According to r2SCAN+rVV10, a free-standing (111) film of 8 cation layers cut from polar orthorhombic (Pca21) HfO2 (polar axis c, with 4 × (O replaced by 2 F) on each face per 45 Å² cell) (remark: not checked against measurements) has a mean M–(μ_3-O) bond distance on the face with negative bound charge of 2.06 angstrom and an average Bader charge of 3-fold cation-coordinated oxygen at the negatively polarized surface of -1.28 e.